Formula; Symmetry; System; Method; Result
S3 Se2 Sn1 Sr4; Imm2, orthorhombic; (121) face; r²SCAN; surface energy σ 0.37 J/m²
NaNbO3 (sodium niobate); Fddd, orthorhombic; -; r²SCAN; "EST (electron) 0.98 eV; electron polaron level below the CBM 2.36 eV; Nb-site electron polaron level below the conduction band edge 2.36 eV"